Computed values

Task: estimate the PBE result for trigonal O6Rb4SeW (No. 143) (remark: doubtful).
Answer: directional harmonic mean hole mass ⟨1/m_h*⟩⁻¹ 1.751 m0